First-principles data

We ran DFT (r2SCAN) on CoIr2W (space group Amm2) and found that its a is 4.313 Å, its unit-cell parameter b is 5.432 Å, its unit cell dimension c is 9.361 Å, its density is 19.00 g/cm^3, its average nearest-neighbor distance ⟨d_NN⟩ is 2.636 Å and its shortest W–X distance (X any atom) is 2.631 Å. We ran HSE06+D3 on SiF4 (space group C2/c) (+2% biaxial strain in the (001) plane) and found that its a is 9.184 Å, its unit-cell parameter b is 4.513 Å, its unit cell dimension c is 8.389 Å, its density is 2.232 g/cm^3, its average nearest-neighbor distance ⟨d_NN⟩ is 1.564 Å and its shortest F–neighbor distance in the first coordination shell is 1.564 Å. In experiments on unstrained SiF4 (I-43m), the density is 2.18 g/cm³.